GGA-PBE run on sodium cuprate(III) in P4/mmm finished: formation energy = -0.75 eV per atom
r2SCAN+U run on LuInF6 in R-3 finished: formation energy = -3.58 eV per atom
r²SCAN run on CuFe2LiSe4 in P-42m finished: formation energy = -0.58 eV per atom
r2SCAN+U+rVV10 run on WF3 in Im-3 finished: formation energy = -2.48 eV per atom
r²SCAN run on Fe(OH)2 in P-3m1 finished: formation energy = -1.11 eV per atom; vs experiment: formation enthalpy -568.2 kJ/mol (CdI2 type, 298 K)
GGA-PBEsol run on KOH·2H2O in P4mm finished: formation energy = -1.25 eV per atom; vs experiment: KOH(H2O)2 (phase not stated): formation enthalpy -251.2 kcal/mol, or -1.21 eV/atom (298.15 K)
r²SCAN run on F8PdTi in C2 finished: formation energy = -2.48 eV per atom
GGA-PBE run on Ca2Cs3H6 in I4/mmm finished: formation energy = -0.28 eV per atom
r²SCAN run on CuMgNiSb in F-43m finished: formation energy = -0.06 eV per atom
r²SCAN run on FeLiO8Pt3 in R-3m finished: formation energy = -0.97 eV per atom
PBE0 run on KIF4 in I4/mcm finished: formation energy = -1.95 eV per atom
GGA-PBE run on LaAuPb in F-43m finished: formation energy = -0.75 eV per atom
r²SCAN run on aluminum oxychloride in P42/nmc finished: formation energy = -2.57 eV per atom; vs experiment: AlOCl (orthorhombic): formation enthalpy -793.3 kJ/mol (298 K)
r²SCAN run on Na4ScO2F3 in C2/m finished: formation energy = -2.95 eV per atom
r2SCAN+U+rVV10 run on CsVO(OH)2 in Cmcm finished: formation energy = -1.73 eV per atom
r2SCAN+rVV10 run on Cs2F9Tl3Zn2 in I4/mmm finished: formation energy = -2.45 eV per atom
r2SCAN+U+rVV10 run on NaVF3 in R-3c finished: formation energy = -2.98 eV per atom
r²SCAN run on lanthanum iodide in P63/m finished: formation energy = -1.76 eV per atom; vs experiment: LaI3 (Cmcm): formation enthalpy -668.9 kJ/mol (298 K)
r²SCAN run on Pd2Si3Y3 in Cmcm finished: formation energy = -1.01 eV per atom
r²SCAN run on SrGe2 in I41/amd finished: formation energy = -0.54 eV per atom
r2SCAN+rVV10 run on beryllium arsenide in P42/nmc finished: formation energy = -0.17 eV per atom
r²SCAN run on CePt2Rh in P4/mmm finished: formation energy = -0.93 eV per atom
r²SCAN run on CoCuF6 in R-3 finished: formation energy = -1.91 eV per atom
r²SCAN run on Al3As5MgSi in C2221 finished: formation energy = -0.53 eV per atom
r²SCAN run on monoclinic potassium tetrafluoroargentate(II) finished: formation energy = -2.31 eV per atom
HSE06+D3 run on bismuth zinc titanate in Pmm2 finished: formation energy = -1.85 eV per atom
r²SCAN run on Cs2InPb4 in I422 finished: formation energy = -0.26 eV per atom
r²SCAN run on PdSnZr in F-43m finished: formation energy = -0.86 eV per atom
r²SCAN run on Bi2O6Te in P21/c finished: formation energy = -1.26 eV per atom
r²SCAN run on BiSnI2 in R-3m finished: formation energy = -0.38 eV per atom
r2SCAN+D4 run on tetradymite (Bi2Te2S) in R-3m finished: formation energy = -0.34 eV per atom
r²SCAN run on Cu2SeO4 in I-42d, no spin finished: formation energy = -0.43 eV per atom